Computed values

Formula	Space group	Method	Remark	Result
monoclinic Bi2Ga2Sr	#10	r²SCAN+rVV10	-	mean Sr Bader volume 21.8 Å³; mean Ga Bader volume 22.5 Å³; mean Bi Bader volume 44.0 Å³
Sr2Au3	Cmcm	DFT (r2SCAN)	-	DOS at EF with SOC 0.40 per eV per atom
Na2TcO4	Fd-3m	DFT (r2SCAN)	-	volume 13.2 Å³ per atom
tetragonal Hg2AgBSe4	#82	hybrid DFT (HSE06)	-	calculated electronic band gap 0.67 eV
Y2ZrZn3	P-3m1	DFT (r2SCAN)	metallic, and in good metals electrons carry most of the heat	ratio of bulk to shear moduli (K/G) 2.22; longitudinal wave speed cL 4.46 km s⁻¹; transverse speed of sound 2.37 km s⁻¹; average speed of sound 2.65 km s⁻¹; Debye temperature 285 K; κ_min 0.67 W/m-K
triclinic Mn3Pr2Sb4S12	#2	hybrid DFT (HSE06)	4f levels left out	calculated min. direct gap 2.02 eV; calculated band gap including spin-orbit coupling 1.75 eV
orthorhombic InY3O	#40	r²SCAN+rVV10	-	optical reflectivity R at 450 nm 42 %; optical reflectivity R at 550 nm 49 %; optical reflectivity R at 633 nm 51 %; optical reflectivity R at 650 nm 51 %
tetragonal Fe3Zr2Sc	#123	DFT (r2SCAN)	-	largest sphere-integrated spin magnetisation 2.02 μB
rhombohedral Tl2LiSbO6	#146	DFT (r2SCAN)	-	average net Bader charge per Li atom 0.92 e; average net Bader charge per Tl atom 1.63 e; average net Bader charge per Sb atom 3.00 e; average net Bader charge per O atom -1.20 e
cubic Ga4Pt13Y6	#229	DFT (r2SCAN)	-	unscreened plasma frequency 2.77 eV; r.m.s. Fermi speed 4.46 ×10⁵ m/s; figure of merit ρ0λ 30.3 ×10⁻¹⁶ Ω m²
tetragonal NdCsS4	#125	r²SCAN+rVV10	-	E_form -1.47 eV per atom
monoclinic CuKBr3	#14	r²SCAN+U+rVV10	-	dNN(Cu–Br) 2.42 Å; dNN(K–Br) 3.22 Å
Ba5Y8Ni4O21	I4/m	r²SCAN+U	-	net magnetic moment μ 0.11 Bohr magnetons per atom
orthorhombic SnTe	#63	r²SCAN+rVV10	-	main component Vzz of the EFG tensor at Sn -9.68 ×10²¹ V/m²; (Vxx − Vyy)/Vzz at the Sn site 0.04
Pb5TeO8	P21/c	DFT (r2SCAN)	-	calculated electronic band gap 2.58 eV
monoclinic TiCu2Se3	#11	r²SCAN+rVV10	-	electron effective mass m* 0.78 m0